Compound; System; Functional; Remark; Energy of the heaped or upright form less the flat-lying form [eV]
a 4-atom Ru cluster on TiN(111), with a full layer of NH in the places of the next N; unreacted with the surface; DFT-PBEsol; "the same calculation in r2SCAN+rVV10 missed its lab check; rests on an intact structure that is metastable against reacting with the surface; an idealized termination; the flat form isn't level"; -1.76